Compound, System, Functional, Remark, N_unpaired (q = +4), N_unpaired (q = +3), N_unpaired (q = +2), N_unpaired (q = 0), N_unpaired (q = -2), μ_Ti in the PAW sphere at defect charge state q = +3 [μB]
α-As2Se3, interstitial Ti, r2SCAN+rVV10, the spin is unsure; a lower state may be missing, 0.0, 1, 2, 0.0, 0.0, 0.79